Computed values

ThGeO4 [I41/amd] | r2SCAN | one-dimensional rms displacement of Th atoms at 298 K 0.063 angstrom | one-dimensional rms displacement of Ge atoms at 298 K 0.064 angstrom | one-dimensional rms displacement of O atoms at 298 K 0.091 angstrom